Within HSE, the F_i–V_Ga complex in alpha-gallium(III) nitride (charge -1, spin 1/2, about C1 symmetry, nucleus: N with 3 Ga at 1.91 to 1.93 Å, with the most spin) is found to have an isotropic ¹⁴N hyperfine coupling a of 37.0 MHz, an axial ¹⁴N hyperfine coupling b (A∥ = a + 2b) of 39.4 MHz, a quadrupole coupling eQVzz/h of ¹⁴N of 4.09 MHz, a field-gradient asymmetry η of 0.05, a net spin on the atom (in its Voronoi cell) of 0.850 electrons and a net s spin on the atom (in its PAW sphere) of 0.024 electrons.
Within PBEsol on HSE06 geometries, the V_N–P_Si complex in beta-silicon nitride (space group P6_3/m, #176) (charge +1, spin 1/2, on the N site with 3 Si at a mean 1.74 Å, about C1 symmetry, nucleus: N with 3 Si at 1.72 to 1.74 Å, 4.48 Å from the atom with the most spin) (remark: this charge is never the stable one) is found to have an isotropic ¹⁴N hyperfine coupling a of 12.3 MHz, an axial ¹⁴N hyperfine coupling b (A∥ = a + 2b) of 3.10 MHz, a quadrupole coupling eQVzz/h of ¹⁴N of -1.94 MHz and a net spin on the atom (in its Voronoi cell) of 0.063 electrons.
The H_i–O_N complex in disilicon dinitride oxide (space group Cmc2_1, #36) (charge -1, spin 1/2, about C1 symmetry, nucleus: N with 3 Si at 1.72 to 1.81 Å, 3.58 Å from the atom with the most spin) was studied in r2SCAN on HSE06 geometries (remark: this charge is never the stable one; in a test radical the isotropic part was over 25% off the all-electron value), where its isotropic ¹⁴N hyperfine coupling a equals 15.8 MHz and its axial ¹⁴N hyperfine coupling b (A∥ = a + 2b) equals 0.84 MHz.
N_i in 2H-aluminum nitride (charge 0, spin 1/2, about Cs symmetry, nucleus: N with 1 N at 1.36 Å and 2 Al at 1.83 to 1.84 Å, part of the defect and with the most spin) was studied in PBEsol on HSE06 geometries, where its isotropic ¹⁴N hyperfine coupling a equals 11.3 MHz, its axial ¹⁴N hyperfine coupling b (A∥ = a + 2b) equals 27.8 MHz, its quadrupole coupling eQVzz/h of ¹⁴N equals -4.73 MHz and its net spin on the atom (in its Voronoi cell) equals 0.549 electrons.